formula; symmetry; functional; result
Mg4ZrNbFe2Rh8; I4/mmm; DFT-PBEsol; "ρ 8.649 g/cm³; average distance from each atom to its closest neighbor 2.643 Å; unit-cell parameter a 6.135 Å; unit-cell parameter c 12.41 Å; average distance from the Nb site to its 8 nearest neighbors 2.666 Å"
triclinic SrAu2BiF8; No. 2; DFT-r2SCAN; "ρ 7.215 g/cm³; average distance from each atom to its closest neighbor 2.204 Å; unit-cell parameter a 4.233 Å; lattice parameter b 5.863 Å; unit-cell parameter c 7.921 Å; average distance from the Au site to its 4 nearest neighbors 2.285 Å"
orthorhombic BaCaHgP2; No. 36; DFT-r2SCAN; "ρ 5.507 g/cm³; average distance from each atom to its closest neighbor 2.814 Å; unit-cell parameter a 4.332 Å; lattice parameter b 17.44 Å; unit-cell parameter c 7.023 Å; average distance from the Hg site to its 4 nearest neighbors 2.691 Å"
cubic Ti15Ru; No. 221; DFT-r2SCAN; "ρ 5.029 g/cm³; average distance from each atom to its closest neighbor 2.711 Å; unit-cell parameter a 6.467 Å; Ti-site bond distance averaged over the first neighbor shell 2.936 Å"